Q: What does vdW-DF-cx give for a tin-for-arsenic substitution (Sn_As) (next to 3 Ga and 1 In) in ordered In0.25Ga0.75As0.75Sb0.25 (P3m1, No. 156) (on 1 of 12 sublattice sites)?
A: The computed HOMO-LUMO energy gap ΔE_HL is 0.000 eV.

Q: What does GGA-PBEsol give for ordered Ga0.5Al0.5P (11-20) (R-3m, No. 166) (5.8 Å slab)?
A: The ionisation energy is 5.00 eV.

Q: What does r²SCAN give for a neutral Rh-on-Pt antisite in YRhPt (Imma) (36-atom cell, from the pure elements)?
A: The formation energy is 0.58 eV.

Q: What does BEEF-vdW give for Sc5CoAg4 (P4/mmm)?
A: The magnetic moment per atom is 0.05 Bohr magnetons per atom.

Task: estimate the vdW-DF3-opt1 result for the (110) face of Ca-Pd-Au compound Ca5PdAu4 (P4/mmm, No. 123) (10.0 Å slab).
Answer: WF 3.05 eV

Task: estimate the vdW-DF2 result for the (100) face of vanadium aluminum oxide VAlO3 (P21/m, No. 11) (19.6 Å slab) (remark: not the ground state).
Answer: E_vac − E_CBM 4.72 eV

Q: What does GGA-PBEsol give for a film, in (100) orientation, of Ta-Ir-Ga compound TaIr2Ga (~8 Å thick ({110} of the parent tetragonal lattice), outermost Ga replaced by Cd) (remark: doubtful)?
A: The electronic density of states near the Fermi level (within about 0.2 eV) is 0.758 states/eV per atom.

Q: What does r2SCAN+D3(BJ) give for a neutral lithium interstitial (Li_i) in hafnium vanadium bromide HfVBr6 (P-31m, No. 162) (relative to the pure elements, supercell of 24 atoms)?
A: The formation energy is -1.39 eV.

Task: estimate the N12 result for a bismuth-for-tellurium substitution (Bi_Te) in francium zinc telluride Fr2ZnTe2 (C2/c, No. 15) (on 1 of 12 sublattice sites).
Answer: substitutional energy 2.26 eV

Task: estimate the r²SCAN result for the manganese gold germanide MnAu14Ge (Amm2, No. 38).
Answer: lattice constant a 9.387 Å, b 5.862 Å and length of lattice vector c 10.16 Å

Q: What does rev-vdW-DF2 give for a two-dimensional structure of zirconium niobium telluride ZrNbTe4 (C2/m, No. 12) (layer count 1)?
A: The WF is 4.68 eV.

Task: estimate the GGA-PBEsol result for a neutral Cr-on-Sr antisite in SrCrF4 (I4/mcm) (24-atom cell).
Answer: net μ_spin per cell 20 μ_B and largest atomic spin magnetic moment 3.385 μ_B